DFT results

TiNiPt6 [P4/mmm] by DFT (r2SCAN) → bulk modulus 244 GPa
ZnSnSbP [Cc] by r2SCAN+rVV10 → density 5.31 g/cm³, energy above competing phases 24 meV/atom, cohesive energy 3.02 eV/atom
ScCoAl [Amm2] by DFT (r2SCAN) → energy of formation -0.44 eV/atom
Ca2NBr [R-3m] by DFT (r2SCAN) → net moment 0.00 μB/atom
Rb2Lu4Cu4S9 [C2/m] by r2SCANh → energy given off on taking up O2 5.54 eV per molecule, mass that the first step takes up as O2 2.3 %
Fe5Si2B [I4/mcm], (101) surface by DFT (r2SCAN) → surface energy 1.93 J/m2
Mn6FeZnN2 [P4/mmm] by DFT (r2SCAN) → bulk modulus 125 GPa
GdFeO3-type YVO3 by hybrid DFT (HSE06) → energy of formation -3.28 eV/atom